[r2SCAN] orthorhombic Li2GeS3 (lithium metathiogermanate) (Imm2), temperature: 300: phonon thermal conductivity κph in the direction where it is highest, from the Boltzmann equation with r2SCAN at 300 K = 20.42 W/m·K, lowest directional κL at 300 K (r2SCAN) = 7.80 W/m·K, r2SCAN anisotropy ratio (max/min) of the lattice thermal conductivity κL at 300 K = 2.6, directionally averaged lattice thermal conductivity κl at 300 K for a monoisotopic composition (Peierls–Boltzmann equation, r2SCAN) = 12.57 W/m·K, mean fractional phonon linewidth ⟨Γ/ω⟩ at T = 300 K from r²SCAN = 1.3 %, ratio of coherence conductivity κc to total lattice thermal conductivity κL at 300 K (BTE with the r2SCAN functional) = 1 %
[r2SCAN] trigonal YKSb4O12 (P-31m), temperature: 300: phonon thermal conductivity κph in the direction where it is highest, from the Boltzmann equation with r2SCAN at 300 K = 8.76 W/m·K, directionally averaged lattice thermal conductivity κl at 300 K for a monoisotopic composition (Peierls–Boltzmann equation, r2SCAN) = 6.21 W/m·K, 4-phonon to total scattering rate ratio for heat-carrying modes (phonon BTE, r2SCAN, 300 K) = 6 %, phonon mean free path at 50% cumulative lattice thermal conductivity at 300 K (BTE, r2SCAN) = 30.4 nm